At the RPBE ΔSCF on r²SCAN+rVV10 geometries level, a surface Pt atom (bonded to 9 Pt, and to Si of the adsorbate; 0.2 Å above the adsorbate-free surface's top heavy atom) beside the adsorbed product of the step SiMe3(NMe2) → SiMe3* + NMe2* on clean Pt(111) (coverage 0.94 per nm²) (remark: its lab check passed, but had no case like this; the program warned about the relaxation's electronic state; the product may have lower forms) shows a Pt 4f7/2 core-level binding energy relative to E<sub>F</sub> (calibrated against one experimental peak) of 71.38 eV and a XPS chemical shift of Pt 4f7/2 from the substrate component of 0.31 eV.